DFT results

Compound, Symmetry, Functional, Remark, Alloy formation enthalpy from the Cm parent compounds Mg3SnSSe3 and Mg3SnSTe3 [meV atom⁻¹]
monoclinic SnMg3STeSe2, Cm, optB86b-vdW, doubtful: it includes the strain energy of another functional's geometry, 13.24